DFT results

When a Tc_Si center in β-Si3N4 (net magnetization 0 μB (q = -1), 1 μB (q = -2)) is calculated with DD-r²SCAN (remark: a lower electronic state was found; the carrier changes its orbital on the way; such barriers missed their lab check, and real ones can be far lower), the Marcus-theory energy barrier to electron capture, initial charge -1 is 0.20 eV. We ran DFT-r2SCAN on a nearest-neighbor Ge_Al–Vac_N pair in 2H-AlN (net magnetization 0 μB (q = +2), 1 μB (q = +1)) (remark: such barriers missed their lab check, and real ones can be far lower) and found that its Marcus-theory energy barrier to electron capture, initial charge +2 is 0.66 eV, its classical hole capture barrier at charge +1 from the configuration coordinate diagram is 0.83 eV and its Marcus-theory energy barrier to hole capture, initial charge +1 is 0.52 eV.